According to r2SCAN, Be<sub>6</sub>B<sub>2</sub>S in Immm, no. 71 has a magnetization M of 0.0 μB per atom. At the r2SCAN+U level, rutile-type SiO<sub>2</sub> shows a magnetization M of 0.0 μB per atom. According to r2SCAN+rVV10, CaGe<sub>2</sub>As<sub>2</sub> in R-3m, no. 166 has a magnetization M of 0.0 μB per atom. At the r2SCAN+rVV10 level, PbGeTeS in R3m, no. 160 shows a magnetization M of 0.0 μB per atom. At the r2SCAN+U+rVV10 level, V<sub>3</sub>(O<sub>2</sub>)F<sub>13</sub> in P-1, no. 2 shows a magnetization M of 0.0 μB per atom. According to r2SCAN, PbZrO3 in Pbam has a magnetization M of 0.0 μB per atom. At the PBEsol level, Mg<sub>3</sub>Zr<sub>4</sub>N<sub>7</sub> in I4/mmm, no. 139 shows a magnetization M of 0.0 μB per atom. At the r2SCAN level, MgCdSb<sub>2</sub> in P2<sub>1</sub>2<sub>1</sub>2<sub>1</sub>, no. 19 shows a magnetization M of 0.0 μB per atom. At the r2SCAN level, CaScO2 in Fd-3m shows a magnetization M of 0.0 μB per atom. According to r2SCAN+D4, MoPo2 in P63/mmc has a magnetization M of 0.0 μB per atom. According to r2SCAN, YZr<sub>2</sub>Co<sub>2</sub>NiSb<sub>3</sub> in Imm2, no. 44 has a magnetization M of 0.0 μB per atom. According to r2SCAN, CsMgBi in P2<sub>1</sub>3, no. 198 has a magnetization M of 0.0 μB per atom. At the r2SCAN+rVV10 level, BiZn<sub>2</sub>AlTe<sub>2</sub> in P3m1, no. 156 shows a magnetization M of 0.0 μB per atom. According to HSE06, CaLa<sub>2</sub>Ga<sub>4</sub>As<sub>4</sub>O<sub>2</sub> in P-3m1, no. 164 has a magnetization M of 0.0 μB per atom. At the r2SCAN level, WSi<sub>2</sub>As<sub>4</sub> in P-6m2, no. 187 shows a magnetization M of 0.0 μB per atom. According to r2SCAN, CaNbPd6 in Fm-3m has a magnetization M of 0.0 μB per atom. According to r2SCAN, Hf3CN in R-3 has a magnetization M of 0.0 μB per atom. At the r2SCAN+U level, Ag<sub>2</sub>Mg<sub>2</sub>Fe(AsO<sub>4</sub>)<sub>3</sub> in C2/c, no. 15 shows a magnetization M of 0.0 μB per atom. According to PBEsol, Ti4VC5 in I4/m has a magnetization M of 0.0 μB per atom. According to r2SCAN, Li3MgUO4N in Cm has a magnetization M of 0.0 μB per atom. At the HSE06 level, Be<sub>3</sub>AlN<sub>3</sub> in P6<sub>3</sub>/mmc, no. 194 shows a magnetization M of 0.0 μB per atom. At the HSE06 level, Sc<sub>2</sub>S<sub>3</sub> in C2/m, no. 12 shows a magnetization M of 0.0 μB per atom. According to r2SCAN+U, Rb3NiO3 in P21/c (remark: the magnetic order is undecided) has a magnetization M of 0.0 μB per atom. At the r2SCAN+U level, Na<sub>3</sub>CaFe<sub>2</sub>(PO<sub>4</sub>)<sub>3</sub> in Cmcm, no. 63 shows a magnetization M of 0.0 μB per atom.